A Ga atom (bonded to 5 O; to 6 O without the defect; 2.13 Å from the defect) at an O vacancy (charge 0; the missing O was bonded to 2 In and 1 Ga; nearest metals In at 1.9 Å, In at 2.1 Å, Ga at 2.1 Å, In at 3.4 Å and In at 3.5 Å) in amorphous In-Ga oxide (In:Ga = 3:1) was studied in r2SCAN meta-GGA (remark: not checked against measurements; a learned potential made the glass; it may ionize in a larger cell; with the core hole its sign may differ), where its initial-state chemical shift of the Ga 1s binding energy from its mean in the defect-free film equals 0.22 eV and its change in the atom's initial-state Ga 1s binding energy on introducing the defect equals 0.49 eV. An ordered monolayer of the silanetriol C4H12O3Si (O-H* + R-Si(OH)3 → O-Si(OH)2R* + H2O, R = butyl) on hydroxylated (-111) surface of monoclinic ZrO2, with 4.5 bridging OH per square nanometre (surface density 4.51 molecules per nm², 2 in each cell) was studied in r2SCAN+rVV10 on rev-vdW-DF2 geometries (remark: not checked against measurements; the silanes aren't cross-linked; includes a rearrangement of the surface), where its per-molecule reaction energy ΔE_r (from the uncoated surface and gaseous reactant, ΔE_r < 0 favorable) equals -1.41 eV. Within r2SCAN ΔSCF on r2SCAN+rVV10 geometries, a P atom (bonded to 3 H, and to Hf of the surface) of intact adsorbed PH3 on fluorinated monoclinic HfO2(001) surface with 7.6 bridging F atoms per nm² (θ = 0.95 nm⁻²) (remark: its lab check passed, but had no case like this; one of several forms of this termination; the surface is metastable, as it has a lower form) is found to have a binding energy E_b of the phosphorus 2p3/2 level with respect to the vacuum level of the surface without adsorbates (calibrated to one measured line) of 137.17 eV. An O atom (bonded to 2 Si at 1.61 to 1.65 Å with an angle of 144°; 2.7 Å from the defect's centre; 4.7 Å into the amorphous SiO2 from the electrode's outer plane) at N on O's site (2.1 Å into the amorphous SiO2 from the electrode's outer plane) in a stack of a-HfO2/a-SiO2 between TiN(001) electrodes with 1.7 extra O atoms per nm² was studied in r2SCAN ΔSCF (remark: atoms' shifts narrowly missed their lab check; one small model of the interface; the stack has a lower, rebuilt form; the oxide's binding energies are probably too high), where its O 1s core-electron binding energy (CEBE) from the Fermi level, with one-line calibration to experiment equals 532.13 eV. Within r2SCAN meta-GGA, layered hexagonal (held flat) Zn0.67Mg0.33O with S on 8.33% of the anion sites (stress-free, one quasi-random Zn32Mg16O44S4 cell) (remark: not checked against measurements) is found to have an energy relative to the wurtzite phase of 104.2 meV per formula unit. A Ga atom (bonded to 4 O at 1.82 to 1.88 Å) (the higher in coupling of 2 such) in amorphous In-Ga-Zn-O (In:Ga:Zn = 1:4:1) (pristine, quenched model 5) was studied in r2SCAN with semicore states (remark: such values missed their lab check; a learned potential made the glass), where its ⁷¹Ga quadrupolar coupling constant C_Q equals 12.0 MHz. As on P's site in Ga3AlP4 [P-43m] (an ordered alloy, in the growth that favours it most, with chemical potentials relative to the elements of -0.9 eV for As and -1.05 eV for P) was studied in r2SCAN with HSE06 band edges (remark: not checked against measurements), where its formation energy at the VBM for charge state 0 equals 0.07 eV and its formation energy (E_F = E_g/2) equals 0.07 eV. A Ge–H defect pair (Ge_Si–H_i) in β-N4Si3 [P63/m] (net magnetization 1 μB (q = 0), 0 μB (q = -1)) was studied in DD-r2SCAN (remark: it has rearranged away from the named sites; one charge is never the lowest (negative U); such values missed their lab check), where its emission FWHM at 0 K for electron capture in charge state 0 equals 0.60 eV and its emission FWHM at 0 K for hole capture in charge state -1 equals 0.54 eV.